Calculated properties

## zb-AlN:Mg,Mo with Mg on 37.5% and Mo on 12.5% of cation sites, zero pressure, one Al24Mg18Mo6N48 SQS
HSE06 on r2SCAN+rVV10 geometries results
remark: this method missed its lab check
computed band gap (counting any defect levels): 1.2 eV